First-principles data

Within DFT-HSE06, Ca on Al's site next to a vacancy of N in wurtzite AlN (P63mc) (charge -1, spin 1/2, about C1 symmetry, nucleus: Al with 4 N at 1.89 to 1.91 Å, 3.02 Å from the atom with the most spin) is found to have a ²⁷Al C_Q of 1.70 MHz, an EFG asymmetry parameter η of 0.53, a net unpaired spin inside the atomic Voronoi polyhedron of 0.008 electrons, a net s-electron spin within the atom's projector augmented-wave sphere of 0.001 electrons, a PAW-sphere p spin population of the atom of 0.002 electrons and a d-orbital spin population in the atom's PAW sphere of 0.001 electrons. La on Al's site next to interstitial O in alpha-Al2O3 (R-3c) (charge -1, spin 1/2, about C1 symmetry, nucleus: Al with 6 O at 1.80 to 2.05 Å, 2.41 Å from the atom with the most spin) was studied in r2SCAN on HSE06 geometries (remark: this charge is never the stable one), where its ²⁷Al C_Q equals -6.43 MHz and its net unpaired spin inside the atomic Voronoi polyhedron equals -0.005 electrons. Al on Hf's site next to N on O's site in HfO2 (Pca21) (charge -1, spin 1/2, on the O site with 3 Hf at a mean 2.10 Å, about C1 symmetry, nucleus: Al with 5 O at 1.92 to 2.09 Å and 1 N at 1.97 Å, part of the defect, 1.97 Å from the atom with the most spin) was studied in r2SCAN on HSE06 geometries (remark: the electron may be partly the host's own), where its ²⁷Al C_Q equals -6.64 MHz and its net unpaired spin inside the atomic Voronoi polyhedron equals -0.005 electrons.